First-principles data

Er on Al's site in InAl3As4 [P-43m] (an ordered alloy) was studied in r²SCAN, where its Q_Bader(Er), q = 0 equals 1.73 e.